Calculated properties

compound	space group	system	theory	length of the defect's H-S bond [angstrom]
2H-MoS2	P63/mmc	Re on Mo's site next to interstitial H, 2H polytype, at the measured lattice, charge 0, Cs symmetry	DFT-PBEsol	1.433